Simulation summary

[PET-MAD-S 1.6 (machine-learned potential)] D022 niobium trialuminide: formation energy = -0.47 eV/atom
[PBEsol] Cd2SSe [Pmmn] (remark: doubtful): density of states within about 0.2 eV of the Fermi level = 0.216 states/eV per atom
[PBEsol] GdNi2Al5 [Immm]: density = 5.274 g/cm³, mean distance to the nearest neighbour = 2.432 Å, lattice constant a = 3.899 Å, lattice constant b = 7.037 Å, lattice constant c = 9.400 Å, mean distance from the Gd site to its 18 nearest neighbours = 3.312 Å
[PBEsol+SOC] tetragonal LuAgOSe [P4/nmm, #129]: mean electron effective mass = 0.15 m_e
[r2SCAN+SOC] rhombohedral HgCdSTe [R3m, #160], (0001) plane strained biaxially by -2%: calculated band gap = 0.00 eV
[r2SCAN+rVV10] monoclinic PtGeNiSi3 [Pm, #6]: density of states within about 0.4 eV of the Fermi level = 0.278 states/eV per atom
[HSEsol] tetragonal Sn2SSe [P4/mmm, #123]: calculated band gap = 0.00 eV
[SevenNet-l3i5 (machine-learned potential)] Sr6ZnIn [Cmmm]: bulk modulus = 19 GPa
[HSE06+BSE] CaY2ZrO6 [R3], +4.5% shear strain between [0001] and [11-20]: binding energy of the lowest direct exciton = 1.046 eV, energy of the lowest bright exciton = 5.467 eV, refractive index at 589 nm with excitons = 2.061
[PET-OMat-S (machine-learned potential)] Sr4AgAu2Bi [R-3m]: volume = 31.4 Å³/atom
[HSE06] triclinic Cu2C3S3 [P-1, #2]: calculated band gap = 0.00 eV
[r2SCAN] monoclinic Pt2CuAl [P2/m, #10], uniaxial [001] strain of -1%: lattice constant a = 4.388 Å, lattice constant b = 2.886 Å, lattice constant c = 4.779 Å, density = 14.10 g/cm³, mean distance to the nearest neighbour = 2.612 Å, shortest distance from Pt to its first shell of neighbours = 2.612 Å